Simulation summary

Calculations on a (1 0 0) slab of Ti<sub>5</sub>IrGa<sub>2</sub> in I4/mmm, No. 139 (6.8 Å film) with DFT-r2SCAN yield a density of states within about 0.2 eV of the Fermi level of 1.269 states/eV per atom.
Calculations on a (10-10) slab of YScPt in P-62m, No. 189 (12.2 Å film) with DFT-r2SCAN yield a density of states within about 0.2 eV of the Fermi level of 1.128 states/eV per atom.
With DFT (LDA), we obtain for Ti<sub>2</sub>Cr<sub>2</sub>C<sub>3</sub> in C2/m, No. 12 a density of states within about 0.2 eV of the Fermi level of 0.676 states/eV per atom.
Calculations on a (1 1 0) slab of quaternary Heusler MnRhCoSn (6.4 Å film) with DFT-PBEsol yield a density of states within about 0.2 eV of the Fermi level of 0.902 states/eV per atom, a spin polarisation near the Fermi level of -5.06 % and a largest spin moment on one atom of 3.766 μB.
With HSE06+D3(BJ), we obtain for a nanosheet of TiSn<sub>2</sub>TaS<sub>8</sub> in P2/m, No. 10 (1 layer) (remark: doubtful) a density of states within about 0.2 eV of the Fermi level of 0.122 states/eV per atom.
Calculations on the (11-20) surface of CoCuSnBi in P3m1 (4.1 Å film) with BEEF-vdW (remark: doubtful) yield a density of states within about 0.2 eV of the Fermi level of 0.557 states/eV per atom.
With DFT-r2SCAN, we obtain for a (0 1 0) slab of Ta<sub>4</sub>W<sub>3</sub> in Cm, No. 8 (8.0 Å film) a density of states within about 0.2 eV of the Fermi level of 0.787 states/eV per atom.
With DFT-HSE06, we obtain for a (0 0 1) slab of YRu<sub>4</sub>Sn<sub>6</sub> in I-42m, No. 121 (4.9 Å film) (remark: doubtful) a density of states within about 0.2 eV of the Fermi level of 0.763 states/eV per atom.
Calculations on Pd6SnTe2 in I4mm with HSE12s yield a density of states within about 0.2 eV of the Fermi level of 0.342 states/eV per atom.
With optB88-vdW, we obtain for the (100) surface of TaGa2Al in I4/mmm (11.4 Å film) a density of states within about 0.2 eV of the Fermi level of 0.409 states/eV per atom.
With DFT (LDA), we obtain for HgBi<sub>2</sub> in P-3m1, No. 164 a density of states within about 0.2 eV of the Fermi level of 0.307 states/eV per atom.
With DFT (LDA), we obtain for a (0 0 1) slab of Ti<sub>6</sub>C<sub>2</sub>N in P4<sub>2</sub>/mnm, No. 136 (9.2 Å film) a density of states within about 0.2 eV of the Fermi level of 0.929 states/eV per atom.